Simulation summary

SevenNet-0+D3(BJ) (machine-learned potential) gives KZnCoH6 (space group No. 149) (remark: doubtful) a shear modulus (Hill average) of 19.89 GPa, a Young's modulus (Hill average) of 51.39 GPa, an elastic constant C11 of 94.58 GPa, an elastic constant C12 of 47.81 GPa, an elastic constant C13 of 14.29 GPa and an elastic constant C33 of 55.23 GPa.
SevenNet-l3i5 (machine-learned potential) gives Au2PbSb (space group No. 123) a shear modulus (Hill average) of 9.87 GPa, a Young's modulus (Hill average) of 28.18 GPa, an elastic constant C11 of 77.50 GPa, an elastic constant C12 of 65.88 GPa, an elastic constant C13 of 48.39 GPa and an elastic constant C33 of 103.2 GPa.
PET-OMat-S (machine-learned potential) predicts that LuFeC2 (space group No. 129) has a shear modulus (Hill average) of 96.94 GPa, a Young's modulus (Hill average) of 248.8 GPa, an elastic constant C11 of 323.6 GPa, an elastic constant C12 of 135.7 GPa, an elastic constant C13 of 106.2 GPa and an elastic constant C33 of 380.6 GPa.
MACE-MPA-0 (machine-learned potential) predicts that LiRu2P (space group Cmcm) (remark: doubtful: it relaxed to a cell whose proportions differ from the given one's by over 8%) has a shear modulus (Hill average) of 65.08 GPa, a Young's modulus (Hill average) of 172.6 GPa, a Poisson's ratio (Hill average) of 0.326, a longitudinal speed of sound in a polycrystal of 5.716 km/s, a transverse speed of sound in a polycrystal of 2.903 km/s and an elastic Debye temperature of 413.0 K.
r2SCAN predicts that HgMg3S3Te (space group No. 156) has a shear modulus (Hill average) of 16.72 GPa, a Young's modulus (Hill average) of 45.31 GPa, an elastic constant C11 of 77.10 GPa, an elastic constant C12 of 42.47 GPa and an elastic constant C13 of 36.50 GPa.
SevenNet-0 (machine-learned potential) predicts that Ag4Zn2TiGeS8 (space group No. 5) has a shear modulus (Hill average) of 14.48 GPa, a Young's modulus (Hill average) of 39.71 GPa, a Poisson's ratio (Hill average) of 0.371, a longitudinal speed of sound in a polycrystal of 4.014 km/s, a transverse speed of sound in a polycrystal of 1.817 km/s and an elastic Debye temperature of 216.9 K.
PET-OMat-S (machine-learned potential) gives MnCo2In (space group No. 225) a shear modulus (Hill average) of 61.31 GPa, a Young's modulus (Hill average) of 160.8 GPa, an elastic constant C11 of 186.6 GPa, an elastic constant C12 of 120.0 GPa, an elastic constant C44 of 92.14 GPa and a Poisson's ratio (Hill average) of 0.311.
PET-OMat-S (machine-learned potential) predicts that Cr4AgHgSe8 (space group No. 216) has a shear modulus (Hill average) of 19.32 GPa, a Young's modulus (Hill average) of 52.61 GPa, an elastic constant C11 of 80.88 GPa, an elastic constant C12 of 54.45 GPa, an elastic constant C44 of 24.93 GPa and a Poisson's ratio (Hill average) of 0.361.
PET-MAD-S 1.6+D3(BJ) (machine-learned potential) predicts that ScAg2SbS4 (space group P2/m) has a shear modulus (Hill average) of 20.14 GPa, a Young's modulus (Hill average) of 55.28 GPa, a Poisson's ratio (Hill average) of 0.373, a longitudinal speed of sound in a polycrystal of 4.325 km/s, a transverse speed of sound in a polycrystal of 1.949 km/s and an elastic Debye temperature of 241.1 K.
PET-OMat-S (machine-learned potential) predicts that Cu2SiSe2Te (space group No. 44) has a shear modulus (Hill average) of 26.20 GPa, a Young's modulus (Hill average) of 68.51 GPa, a Poisson's ratio (Hill average) of 0.307, a longitudinal speed of sound in a polycrystal of 4.212 km/s, a transverse speed of sound in a polycrystal of 2.221 km/s and an elastic Debye temperature of 260.1 K.
MACE-MPA-0 (machine-learned potential) predicts that Ru4Ni5 (space group No. 139) (on the lattice of Fe4Ni5) has a shear modulus (Hill average) of 160.1 GPa, a Young's modulus (Hill average) of 424.1 GPa, an elastic constant C11 of 600.7 GPa, an elastic constant C12 of 245.4 GPa, an elastic constant C13 of 338.7 GPa and an elastic constant C33 of 599.8 GPa.
PET-OMAD-S+D3(BJ) (machine-learned potential) gives RbCdCl2Br (space group P4/mmm) a shear modulus (Hill average) of 14.92 GPa, a Young's modulus (Hill average) of 39.26 GPa, an elastic constant C11 of 69.83 GPa, an elastic constant C12 of 20.00 GPa, an elastic constant C13 of 18.67 GPa and an elastic constant C33 of 65.34 GPa.
MACE-MPA-0 (machine-learned potential) gives RuGe2 (space group No. 123) (on the lattice of RuSi2) a shear modulus (Hill average) of 93.49 GPa, a Young's modulus (Hill average) of 255.0 GPa, an elastic constant C11 of 437.0 GPa, an elastic constant C12 of 173.6 GPa, an elastic constant C13 of 265.4 GPa and an elastic constant C33 of 615.8 GPa.
PET-OMAD-S (machine-learned potential) predicts that Ga3AlBAs5 (space group No. 160) has a shear modulus (Hill average) of 40.92 GPa, a Young's modulus (Hill average) of 103.6 GPa, an elastic constant C11 of 130.6 GPa, an elastic constant C12 of 47.31 GPa, an elastic constant C13 of 37.63 GPa and an elastic constant C33 of 157.2 GPa.
PET-MAD-S 1.6 (machine-learned potential) gives Ta4SnC2Te (space group No. 187) a shear modulus (Hill average) of 78.68 GPa, a Young's modulus (Hill average) of 203.8 GPa, an elastic constant C11 of 249.4 GPa, an elastic constant C12 of 100.1 GPa, an elastic constant C13 of 124.8 GPa and an elastic constant C33 of 306.3 GPa.
PET-OMat-S+D3(BJ) (machine-learned potential) predicts that Cu2SiSe3 (space group Cc) has a shear modulus (Hill average) of 27.20 GPa, a Young's modulus (Hill average) of 72.49 GPa, a Poisson's ratio (Hill average) of 0.332, a longitudinal speed of sound in a polycrystal of 4.508 km/s, a transverse speed of sound in a polycrystal of 2.259 km/s and an elastic Debye temperature of 276.3 K.
PET-OMat-S (machine-learned potential) predicts that ZrOs2Sn (space group Fm-3m) has a shear modulus (Hill average) of 100.8 GPa, a Young's modulus (Hill average) of 260.4 GPa, an elastic constant C11 of 323.5 GPa, an elastic constant C12 of 151.4 GPa, an elastic constant C44 of 112.0 GPa and a Poisson's ratio (Hill average) of 0.292.
MACE-MPA-0 (machine-learned potential) gives Pb2MgSbBi (space group No. 36) (on the lattice of Ca2MgSbBi) a shear modulus (Hill average) of 5.66 GPa, a Young's modulus (Hill average) of 16.08 GPa, a Poisson's ratio (Hill average) of 0.420, a longitudinal speed of sound in a polycrystal of 2.222 km/s, a transverse speed of sound in a polycrystal of 0.826 km/s and an elastic Debye temperature of 89.04 K.
r2SCAN gives CaSiSeO6 (space group No. 149) a shear modulus (Hill average) of 79.95 GPa, a Young's modulus (Hill average) of 201.8 GPa, an elastic constant C11 of 353.1 GPa, an elastic constant C12 of 123.6 GPa and an elastic constant C13 of 61.48 GPa.
MACE-MPA-0 (machine-learned potential) predicts that MgCo4In3 (space group P4/mmm) has a shear modulus (Hill average) of 57.09 GPa, a Young's modulus (Hill average) of 146.8 GPa, an elastic constant C11 of 212.1 GPa, an elastic constant C12 of 35.59 GPa, an elastic constant C13 of 94.57 GPa and an elastic constant C33 of 153.7 GPa.
r2SCAN gives Ga2InAs2Sb (space group No. 156) (remark: doubtful: differences from other cells or methods may come from unequal k-meshes, smearings or other settings) a shear modulus (Hill average) of 33.45 GPa, a Young's modulus (Hill average) of 84.13 GPa, an elastic constant C11 of 104.2 GPa, an elastic constant C12 of 37.04 GPa, an elastic constant C13 of 26.92 GPa and an elastic constant C33 of 131.0 GPa.
SevenNet-0 (machine-learned potential) gives NaBeAs (space group No. 129) a shear modulus (Hill average) of 26.30 GPa, a Young's modulus (Hill average) of 67.73 GPa, an elastic constant C11 of 99.30 GPa, an elastic constant C12 of 40.65 GPa, an elastic constant C13 of 32.86 GPa and an elastic constant C33 of 74.00 GPa.
MACE-MPA-0 (machine-learned potential) gives Fe2PtMn2Ni2 (space group No. 12) a shear modulus (Hill average) of 75.82 GPa, a Young's modulus (Hill average) of 194.3 GPa, a Poisson's ratio (Hill average) of 0.281, a longitudinal speed of sound in a polycrystal of 4.956 km/s, a transverse speed of sound in a polycrystal of 2.734 km/s and an elastic Debye temperature of 391.0 K.
PBEsol predicts that Al5GaNP3As2 (space group No. 6) has a shear modulus (Hill average) of 45.83 GPa, a Young's modulus (Hill average) of 117.0 GPa, a Poisson's ratio (Hill average) of 0.276, a Vickers hardness (empirical estimate) of 6.921 GPa, a longitudinal speed of sound in a polycrystal of 6.676 km/s and a transverse speed of sound in a polycrystal of 3.712 km/s.
PBEsol predicts that K2PdH6 (space group No. 225) has a shear modulus (Hill average) of 9.13 GPa, a Young's modulus (Hill average) of 23.16 GPa, an elastic constant C11 of 28.56 GPa, an elastic constant C12 of 10.74 GPa and an elastic constant C44 of 9.27 GPa.
PET-OMat-S (machine-learned potential) predicts that V9Nb4 (space group R-3m) has a shear modulus (Hill average) of 40.24 GPa, a Young's modulus (Hill average) of 111.7 GPa, an elastic constant C11 of 212.6 GPa, an elastic constant C12 of 140.2 GPa, an elastic constant C13 of 139.2 GPa and an elastic constant C33 of 226.4 GPa.
PBEsol gives Li3NbO4 (space group No. 121) a shear modulus (Hill average) of 31.49 GPa, a Young's modulus (Hill average) of 80.92 GPa, an elastic constant C11 of 85.35 GPa, an elastic constant C12 of 51.55 GPa and an elastic constant C13 of 51.59 GPa.
PET-OMat-S (machine-learned potential) predicts that Sc2PdNi3Al2 (space group No. 156) has a shear modulus (Hill average) of 46.91 GPa, a Young's modulus (Hill average) of 124.2 GPa, an elastic constant C11 of 193.0 GPa, an elastic constant C12 of 96.93 GPa, an elastic constant C13 of 78.78 GPa and an elastic constant C33 of 169.7 GPa.
MACE-MPA-0 (machine-learned potential) gives MnPd2Co3 (space group C2/m) a shear modulus (Hill average) of 75.81 GPa, a Young's modulus (Hill average) of 195.8 GPa, a Poisson's ratio (Hill average) of 0.291, a longitudinal speed of sound in a polycrystal of 5.214 km/s, a transverse speed of sound in a polycrystal of 2.829 km/s and an elastic Debye temperature of 399.8 K.
Stillinger-Weber (force field) gives Zn2Hg2SSe3 (space group No. 156) a shear modulus (Hill average) of 25.30 GPa, a Young's modulus (Hill average) of 67.11 GPa, an elastic constant C11 of 105.0 GPa, an elastic constant C12 of 49.68 GPa, an elastic constant C13 of 43.01 GPa and an elastic constant C33 of 99.27 GPa.
AM05 gives Sr3SnS (space group No. 221) a shear modulus (Hill average) of 23.63 GPa, a Young's modulus (Hill average) of 57.33 GPa, an elastic constant C11 of 86.13 GPa, an elastic constant C12 of 6.90 GPa, an elastic constant C44 of 16.49 GPa and a Poisson's ratio (Hill average) of 0.213.
PET-OMat-S (machine-learned potential) gives Fe2PtAl3 (space group P4/mmm) a shear modulus (Hill average) of 89.02 GPa, a Young's modulus (Hill average) of 228.4 GPa, an elastic constant C11 of 241.8 GPa, an elastic constant C12 of 151.1 GPa, an elastic constant C13 of 124.0 GPa and an elastic constant C33 of 296.4 GPa.